{"compound": "CuNb2C MAX phase", "system": "V_Cu (q = 0) center, 32-atom supercell", "method": "OFR2", "D(E) averaged from about 0.4 eV below to about 0.4 eV above EF [states/eV per atom]": 0.658}
{"compound": "Co3PtPd", "space_group": "R3m", "system": "neutral Pd-on-Pt antisite, 35-atom cell", "method": "r2SCAN+rVV10", "D(E) averaged from about 0.4 eV below to about 0.4 eV above EF [states/eV per atom]": 0.893, "spin polarisation in the vicinity of the Fermi level [%]": -67.45, "total spin moment per cell [Bohr magnetons]": 44.47, "max. atomic spin moment ms [Bohr magnetons]": 2.118}
{"compound": "HgSn2SeTe2", "space_group": "C2", "method": "optB86b-vdW", "D(E) averaged from about 0.4 eV below to about 0.4 eV above EF [states/eV per atom]": 0.392}
{"compound": "Ni2InSn", "space_group": "Pmm2", "method": "optB86b-vdW", "D(E) averaged from about 0.4 eV below to about 0.4 eV above EF [states/eV per atom]": 0.519}
{"compound": "AgPt9Ta2", "space_group": "P4/mmm", "method": "r2SCAN-L", "D(E) averaged from about 0.4 eV below to about 0.4 eV above EF [states/eV per atom]": 0.420}
{"compound": "Ga6Pd4Ca", "space_group": "P-6m2", "system": "Al_Ga center (11-fold site), 8.33% Al doping", "method": "MS1", "D(E) averaged from about 0.4 eV below to about 0.4 eV above EF [states/eV per atom]": 0.341}
{"compound": "W3TaSe5Te3", "space_group": "P3m1", "system": "V_Te (q = 0) center (site 1 of 3), 48-atom supercell", "method": "HSE06", "remark": "doubtful: the cells may differ in a second way, such as a distortion that only some of them made, so their differences needn't come from the stated change", "D(E) averaged from about 0.4 eV below to about 0.4 eV above EF [states/eV per atom]": 0.205}
{"compound": "Zn2Cu7Sc3", "space_group": "R-3m", "method": "r2SCAN+D3(BJ)", "D(E) averaged from about 0.4 eV below to about 0.4 eV above EF [states/eV per atom]": 0.619}
{"compound": "B2 AlNi", "space_group": "Pm-3m", "system": "Pd_Al center, 1 out of 16", "method": "optB86b-vdW", "D(E) averaged from about 0.4 eV below to about 0.4 eV above EF [states/eV per atom]": 0.448}
{"compound": "Ta5Si3N", "space_group": "P63/mcm", "system": "V_Ta (q = 0) center (17-fold site), 36-atom supercell", "method": "HSE06", "D(E) averaged from about 0.4 eV below to about 0.4 eV above EF [states/eV per atom]": 0.327}
{"compound": "InB3P2As2", "space_group": "Amm2", "method": "HSE06", "D(E) averaged from about 0.4 eV below to about 0.4 eV above EF [states/eV per atom]": 0.010}
{"compound": "CoTi3Zr3Se2", "space_group": "P-62m", "method": "HSEsol", "D(E) averaged from about 0.4 eV below to about 0.4 eV above EF [states/eV per atom]": 0.482, "G_VRH [GPa]": 91.91, "VRH-averaged elastic modulus E [GPa]": 230.1, "elastic modulus C11 [GPa]": 257.5, "elastic modulus C12 [GPa]": 95.48, "elastic modulus C13 [GPa]": 105.4}
{"compound": "NiMoAs", "space_group": "P-62m", "system": "Pb_As center (3-fold site), 1 out of 9", "method": "HSE06", "D(E) averaged from about 0.4 eV below to about 0.4 eV above EF [states/eV per atom]": 0.486}
{"compound": "Zr4Mg3", "space_group": "P63/m", "system": "Al_Mg center, 1 out of 12", "method": "TM", "D(E) averaged from about 0.4 eV below to about 0.4 eV above EF [states/eV per atom]": 0.839}
{"compound": "Ca2HfZrSb4", "space_group": "P2/m", "system": "neutral Ca vacancy (site 1 of 2), 32-atom cell", "method": "HISS", "D(E) averaged from about 0.4 eV below to about 0.4 eV above EF [states/eV per atom]": 0.176}
{"compound": "Rh6BSn4", "space_group": "P63/mmc", "system": "Ga_B center, 1 out of 4", "method": "r2SCAN", "D(E) averaged from about 0.4 eV below to about 0.4 eV above EF [states/eV per atom]": 0.289}
{"compound": "MnPdP", "space_group": "P4/nmm", "method": "PBEsol", "D(E) averaged from about 0.4 eV below to about 0.4 eV above EF [states/eV per atom]": 0.525, "spin polarisation in the vicinity of the Fermi level [%]": -37.28, "max. atomic spin moment ms [Bohr magnetons]": 1.762}
{"compound": "InNb", "space_group": "I4/mmm", "system": "Nb_In (q = 0) center, 24-atom supercell", "method": "HSE06", "D(E) averaged from about 0.4 eV below to about 0.4 eV above EF [states/eV per atom]": 0.502}
{"compound": "Cu10RuCo", "space_group": "Cm", "method": "LDA", "D(E) averaged from about 0.4 eV below to about 0.4 eV above EF [states/eV per atom]": 0.680, "spin polarisation in the vicinity of the Fermi level [%]": -16.63, "max. atomic spin moment ms [Bohr magnetons]": 1.287}
{"compound": "Ti3Hf4C2N5", "space_group": "R3m", "method": "HISS", "D(E) averaged from about 0.4 eV below to about 0.4 eV above EF [states/eV per atom]": 0.229}
{"compound": "IrMo2VZr2", "space_group": "Cmcm", "method": "MS-B86bl", "D(E) averaged from about 0.4 eV below to about 0.4 eV above EF [states/eV per atom]": 0.808}
{"compound": "Zn5Ba", "space_group": "Cmcm", "system": "Cd_Zn center (site 2 of 3), 1 out of 20", "method": "PBEsol", "D(E) averaged from about 0.4 eV below to about 0.4 eV above EF [states/eV per atom]": 0.399}
{"compound": "Ni12CoFe3", "space_group": "P4/mmm", "system": "Cu_Ni center (site 1 of 5), 8.33% Cu doping", "method": "PBEsol", "D(E) averaged from about 0.4 eV below to about 0.4 eV above EF [states/eV per atom]": 1.040, "spin polarisation in the vicinity of the Fermi level [%]": -67.04, "total spin moment per cell [Bohr magnetons]": 17.1, "max. atomic spin moment ms [Bohr magnetons]": 2.848}
{"compound": "NbMo2Se2Te4", "space_group": "P3m1", "method": "LDA", "D(E) averaged from about 0.4 eV below to about 0.4 eV above EF [states/eV per atom]": 0.484}